HSE06 (relaxed in HSE06) predicts that interstitial O in amorphous InGaZnO4 (at a site where it rests at charge 0 as a peroxide ion, with O bonded to Ga at 1.99 Å, Zn at 2.06 Å, In at 2.30 Å, and O bonded to Zn at 1.99 Å, Zn at 2.20 Å) (remark: a learned potential made the glass; not checked against measurements, and a related check on crystals missed; one site in one model) has a charge-state transition level (1-/0) under the CBM of 1.12 eV, a charge-state transition level (2-/1-) under the CBM of 1.58 eV, a charge-state transition level (2-/0) referenced to the VBM of 1.05 eV, a charge-state transition level (1-/0) referenced to the VBM of 1.28 eV and a charge-state transition level (2-/1-) referenced to the VBM of 0.82 eV.